Simulation summary

We ran rev-vdW-DF2 on AlClI3 adsorbed on the Al/Co-terminated CoAl(110) surface (remark: some starts fell apart, so it may be short-lived) and found that its d_min(I–Co), adsorbate I to surface Co is 2.61 Å, its d_min(I–Al), adsorbate I to surface Al is 3.04 Å, its r(Al–Cl) within the adsorbate is 2.11 Å and its longest Al–I bond in the adsorbed species is 2.72 Å.